Simulation summary

Crystal; Space group; System; Method; Remark; Result
a shorted capacitor of polar (Pca21) Hf0.5Zr0.5O2 (001) between Mo(110) electrodes; -; 8 cation planes thick, ordered alloy, bcc Mo strained to fit the film, abrupt single-domain model, polarization counted from cubic fluorite, polarized from bottom to top, with one added O atom between cation planes 2 and 3 from the bottom, one per 79 Å², neutral cell, planes counted from the interface that the polarization points away from; r2SCAN+rVV10; not checked against measurements; "PDOS of cation plane 1 at the Fermi level 0.099 per eV per cation; PDOS of cation plane 2 at the Fermi level 0.0063 per eV per cation; PDOS of cation plane 3 at the Fermi level 0.00050 per eV per cation; PDOS of cation plane 4 at the Fermi level 7.2e-05 per eV per cation; PDOS of cation plane 5 at the Fermi level 5.8e-05 per eV per cation; PDOS of cation plane 6 at the Fermi level 0.00071 per eV per cation"
Ru (ruthenium); #194; periodically ordered alloy containing 1 Mo_Ru per 16 Ru lattice sites, neutral Ru15Mo supercell, space group P-6m2; r2SCAN; -; "average lattice constant a (per host unit cell) 2.710 Å; average c-axis length normalized to the host unit cell 4.278 Å"
a 4-atom Mg cluster on bare GaAs(110); -; lowest form found, unreacted with the surface; rev-vdW-DF2; "the same calculation in r2SCAN+rVV10 missed its lab check; a larger cell may hold a lower, longer shape; the flat form isn't level"; "energy per atom to break the cluster up completely into isolated adatoms on the surface -0.05 eV; energy per atom relative to the bulk metal 0.13 eV; mean adsorption energy per atom relative to free atoms (positive = exothermic) 1.24 eV; energy required to break up into separate 2- and 2-atom clusters on the surface 0.45 eV"
a-GaZnO (Ga:Zn = 1:5); -; Zn atom (bonded to 4 O at 1.94 to 2.07 Å) (the lower in coupling of 2 such), defect-free, melt-quenched sample 4; LAK on r2SCAN geometries; "such values missed their lab check; a learned potential made the glass"; zinc-67 quadrupolar coupling C_Q 13.6 MHz
bare (100)-oriented germanium surface with asymmetric dimers in a primitive (2×2) pattern; -; "surface Ge atom (bonded to 3 Ge, and to Cl of the adsorbate; 0.5 Å below the adsorbate-free surface's top heavy atom) beside reacted PCl3 (split into Cl2P (on Ge) and Cl (on Ge)), coverage 0.78 × 10¹⁴ cm⁻²"; r2SCAN on r2SCAN+rVV10 geometries; other products may be lower; "ground-state q_Bader(Ge) 0.43 e; Ge Bader charge (core-hole state, incl. hole charge) 0.18 e"
monoclinic ZrO2; P21/c; Pd on Zr's site, charge +1, spin 1/2, about C1 symmetry, nucleus: Zr with 7 O at 2.03 to 2.39 Å, 2.39 Å from the atom with the most spin; HSE06; "hardly checked against measurements for such a metal; a lower, rearranged state exists; the isotropic part lacks core polarization"; axial hyperfine parameter b of ⁹¹Zr (defined by A∥ = a + 2b) 0.41 MHz
wurtzite Al0.75Sc0.25N with Zn on 8.33% of the cation sites and Hf on 8.33% of the cation sites; -; stress-free, one quasi-random Al28Sc12Hf4Zn4N48 cell, lowest unconstrained path found for polarization reversal in 48 formula units; r2SCAN+rVV10; not checked against measurements; activation barrier for ferroelectric switching 62.3 meV per formula unit
otherwise bare InN(10-10); -; "reaction GaCl2* + H* → GaCl* + HCl(g) (elimination from an adsorbed fragment; the group's Cl leaves with the other site's H) at two bonded surface atoms (In-H and N-GaCl2), lateral cell area of 1.61 nm²"; r2SCAN+rVV10; "not checked against measurements; the surface rearranged as it relaxed"; reaction energy including product desorption 1.43 eV
VO(OH)2-OVO(OH)2 cluster model of V2O5 at the first transition state of vanadium–oxygen bond scission by HF2⁻ in water; -; "3 further explicit waters, etchant at 1 mol/L, a path on which the metal first binds the new group; at this point: V-F forms and H transfer"; ωB97M-V/SMD//B3LYP-D4; -; "V-O WBO (bond to leaving group) 0.55; V-F Wiberg bond order (forming bond) 0.07"
SiC; F-43m; under a constant hydrostatic pressure of 4 GPa, in tension along [100], other stresses relaxed, stress and strain counted from the hydrostatic state; r2SCAN; -; "bond distance r_Si–C (bond with the largest elongation, ε_tensile = 12.5%) 1.931 Å; bond distance r_Si–C (bond with the largest elongation, ε_tensile = 15%) 1.945 Å; bond distance r_Si–C (bond with the largest elongation, ε_tensile = 17.5%) 1.961 Å; bond distance r_Si–C (bond with the largest elongation, ε_tensile = 20%) 1.978 Å; bond distance r_Si–C (bond with the largest elongation, ε_tensile = 22.5%) 1.996 Å; bond distance r_Si–C (bond with the largest elongation, ε_tensile = 25%) 2.015 Å"
hydroxylated wurtzite ZnO(0001), with 5.6 bridging OH per nm²; -; reaction O-H* + Zn(acac)2 → O-Zn(acac)* + Hacac (first ligand exchange), 1.08 nm² cell; HSE06-D3(BJ)//r2SCAN+rVV10; "not checked against measurements; the polar slab has an unscreened field"; "overall reaction energy, from separated reactants to separated products -0.25 eV; ΔE_rxn from the separated reactants to the adsorbed products, prior to desorption -1.03 eV; E_des (product) 0.78 eV"
amorphous multicomponent oxide with In, Ga and Zn cations in a mole ratio of 10:1:1; -; "O atom (bonded to 2 In and 1 Ga; 3.40 Å from the defect) at an O vacancy (charge +2; the missing O was bonded to 2 In and 1 Zn; nearest metals Zn at 1.7 Å, In at 2.5 Å, In at 2.6 Å, In at 3.4 Å and In at 3.5 Å)"; HSE06 on r2SCAN geometries; "such values missed their lab check; a learned potential made the glass"; ¹⁷O quadrupolar coupling constant C_Q 4.79 MHz
Ni; Fm-3m; Cr migration by the vacancy mechanism, path: the lowest for long-range travel, on Ni's site, paired with a vacancy of Ni; PBEsol; -; diffusion barrier 1.15 eV
β-silicon nitride; #176; defect pair of a substitutional P impurity at the Si site and the O interstitial (P_{Si}–O_{i}), spin state with total moment 0 μB for defect charge +1 and 1 μB for defect charge 0, metastable form of the defect at charge 0; HSE06; "the pair isn't bound at some charges; the carrier changes its orbital on the way; from an extrapolated curve; such barriers missed their lab check, and real ones can be far lower"; classical electron-capture energy barrier from the crossing of the configuration-coordinate curves, initial charge +1 0.01 eV
adsorbed iodine atoms on the Al-terminated D0₂₃-ZrAl3(110) surface; -; lateral cell area: 1.47 nm²; rev-vdW-DF2; -; "electron work function at a surface coverage of 4.1 nm⁻² 4.56 eV; average QTAIM (Bader) charge per adsorbate at 4.1 nm⁻² -0.70 e; electron work function at a surface coverage of 4.8 nm⁻² 4.83 eV; average QTAIM (Bader) charge per adsorbate at 4.8 nm⁻² -0.69 e; electron work function at a surface coverage of 5.4 nm⁻² 4.79 eV; average QTAIM (Bader) charge per adsorbate at 5.4 nm⁻² -0.67 e"
AlN(10-10) passivated with one NH2 group on every outermost Al and one H atom on every outermost N; -; band of the less bonded N-H stretch of hydrogen-bonded NH2 bonded to Al (one mode per cell) at the reacting site after the step N-H* + HfCl4 → N-HfCl3* + HCl, A_cell = 0.9 nm²; r2SCAN+rVV10; "noisy force constants; the product may have lower forms"; "harmonic frequency 3571 cm⁻¹; ν̃_harm with H replaced by ²H 2616 cm⁻¹"
pseudomorphic Si0.5Ge0.5 on Si(001); -; "Ge atom (bonded to 1 Si at 2.42 Å and 2 Ge at 2.45 to 2.60 Å; 2.0 Å from the defect's centre; 4.9 Å into the Si0.5Ge0.5 from the interface) at a Si vacancy (charge 0; 3.5 Å into the Si0.5Ge0.5 from the interface) in a stack"; HSE06 ΔSCF; "atoms' shifts narrowly missed their lab check; one small model of the interface"; Ge 2p core-level shift relative to the mean binding energy inside defect-free Si0.5Ge0.5 -0.01 eV
a shorted capacitor of tetragonal (P4mm) PbTiO3 (001) between Al(001) electrodes; -; 16 cation planes thick, ending in TiO2 below and PbO above, fcc Al strained to fit the film, abrupt single-domain model, polarized away from the top interface; r2SCAN+rVV10; "the same calculation in HSE06 missed its lab check; an electrode reconstructed; sensitive to the k-mesh; carriers spilled into the film in r2SCAN+rVV10, so barriers and fields reflect a pinned band edge, not the interface"; "electron injection barrier at the electrode from which the polarization points away 0.26 eV; E_C − E_F at the interface that the polarisation points towards -0.52 eV; hole Schottky barrier height with polarization pointing away from the interface 1.69 eV; φ_Bp at the interface where P points from the film into the electrode 2.47 eV"
reaction AlH3(N(CH3)3)* → AlH3* + N(CH3)3* on Al/Co-terminated CoAl(110) precovered with 17.6 Co per nm²; -; lateral cell area: 0.91 nm²; RPBE//rev-vdW-DF2; "may include the slab's own magnetism; an adsorbed state may be short-lived; it may split as it lands; the barrier may be far too high, as the path may not begin at the reactant's lowest pose; the path may rise further; only an estimate, as no saddle converged; further bonds break past the saddle"; forward barrier E_a,fwd, referenced to the adsorbed reactant 3.55 eV
nitrogen diffusion along the (001) Σ5 twist boundary in fcc Ir; -; -; RPBE; the same calculation in r2SCAN missed its lab check; "substitutional nitrogen energy relative to the most stable nitrogen state there 0.87 eV; interstitial N energy relative to the most stable N site there 0.00 eV"
second transition state in the aqueous cleavage of the Si-C bond of SiF3-CH2Si(OH)3 (a cluster model of SiC or SiCO) by OH⁻; -; "3 further explicit waters, etchant at 1 mol/L, associative path; at this point: Si-C breaks and H transfer"; ωB97M-V/SMD//B3LYP-D4; -; "Si-C WBO (bond to leaving group) 0.36; IAO net charge q(Si) of the central atom 1.94 e; IAO charge q(C) of the leaving atom -1.17 e"
α-AlF3(01-12) at its fivefold site; -; "ligand transfer F* + AlCl(CH3)2 → CH3* + AlFCl(CH3), which hands CH3 to a top Al atom (originally bonded to 5 F; already with 1 CH3 in place of as many F), 1.92 nm² cell"; r2SCAN+rVV10; the saddle covers only part of the step; "C-Al separation at the saddle point (bond formed in the reaction) 3.99 Å; Al-F separation at the saddle point (bond formed in the reaction) 3.03 Å; aluminum-carbon distance in the transition-state geometry, for the bond that breaks 2.07 Å; F–Al distance at the saddle point, shorter of two bonds broken by the reaction 1.79 Å; r‡(F-Al), longer of two cleaved bonds 1.82 Å; lower limit of the imaginary vibrational frequency at the transition state 80 cm⁻¹"
amorphous multicomponent oxide with In, Ga and Zn cations in a mole ratio of 1:1:2; -; "O atom (neighbours Zn at 1.92 Å (which has 4 O), In at 2.16 Å (5 O), Zn at 2.29 Å (5 O), In at 2.30 Å (6 O); 3.09 Å from the defect) at an O vacancy holding one H (charge +1; as H on metal; the missing O was bonded to 1 In, 1 Ga and 2 Zn; nearest metals Ga at 1.8 Å, Zn at 2.2 Å, In at 2.5 Å, Zn at 2.9 Å and Ga at 3.2 Å)"; r2SCAN; "not checked against measurements; a learned potential made the glass; without the cell's charged background, about 0.2 eV higher per unit of positive charge; with the core hole its sign may differ"; "O 1s BE shift (initial state only) vs. mean O BE of the defect-free film -0.29 eV; ΔE_B(O 1s, initial state) with respect to the same site in the defect-free cell 0.65 eV"
As at the Al site near the cation-terminated In0.5Ga0.5As(001) interface with Al2O3 on top; -; 1.5 Å into the amorphous Al2O3 from interface 1, the upper cation-terminated (001) face of In0.5Ga0.5As against Al2O3, at a site bonded to 4 O; HSE06; one site in one model; "total spin moment in charge state -1 1 Bohr magnetons; d(As–O), shortest bond of the As atom, q = -1 1.732 Å; q_IAO(As), charge state -1 1.31 e; largest Hirshfeld atomic magnetic moment, on In, in charge state -1 0.30 Bohr magnetons"